crystal & symmetry & system & theory & remark & highest-frequency Γ mode without LO–TO splitting [1/cm] \\
\hline
WMo2 & P-1 & -1.5% biaxial strain in the (010) plane & PBEsol & without LO-TO splitting & 272 \\
Ga2S2Te & I41md & +3% uniaxial strain along [100] & PBEsol & without LO-TO splitting & 373 \\
Al5P3AsSb & R3m & - & SevenNet-0 (machine-learned potential) & without LO-TO splitting & 420 \\
Cr6PdPtN2 & Fm-3m & +6.75% shear strain between [001] and [110] & SevenNet-l3i5 (machine-learned potential) & without LO-TO splitting & 578 \\
MgCrH6 & R-3 & - & PBEsol & without LO-TO splitting & 1455 \\
BaNi3O4 & Cmmm & on the lattice of BaCu3O4 & MACE-MPA-0 (machine-learned potential) & without LO-TO splitting & 372 \\
Ba3SnO4 & I4/mmm & - & r2SCAN & without LO-TO splitting & 495 \\
NbW2C & Cmcm & - & PET-MAD-S 1.6 (machine-learned potential) & without LO-TO splitting & 504 \\